1. Ni8Au (space group I4/mmm): r²SCAN average atomic basin volume of nickel from Bader analysis 10.7 Å^3, average atomic basin volume of gold from Bader analysis 16.7 Å^3
2. monoclinic InGa3N4 (space group Cm): r²SCAN average atomic basin volume of indium from Bader analysis 14.1 Å^3, average atomic basin volume of gallium from Bader analysis 9.6 Å^3, average atomic basin volume of nitrogen from Bader analysis 14.0 Å^3